DFT results

AuCuSn2 [P-3m1] by PBE => DOS near EF (about ±0.2 eV) 0.318 states/eV per atom, average Fermi velocity 11.40 10⁵ m/s
(010)-oriented TiNiSi-type CoMnSi surface, 3.6-Å-thick slab by LDA => DOS near EF (about ±0.2 eV) 0.883 states/eV per atom, near-EF spin polarization -5.60 %, largest local magnetic moment (spin contribution) 3.206 Bohr magnetons